Calculated properties

Calculations on the (100) surface of SrCaGe (space group P4/nmm) (17.1 Å film) with HISS yield a theoretical smallest direct gap of 0.722 eV.
Calculations on Ga₄P₃Sb (space group Cm, monoclinic) with HSE yield a theoretical smallest direct gap of 1.034 eV.